First-principles data

Al(CH3CH(CH2)CH3)3* → Al(CH3CH(CH2)CH3)2* + CH3CH(CH2)CH3* at the Al-terminated NiAl (100) surface; rev-vdW-DF2; breaking Al-C bond distance at the TS: 2.56 angstrom; modulus of the imaginary harmonic frequency of the transition structure on a rigid slab: 37 1/cm; ΔZPE‡ (forward): 0.00 eV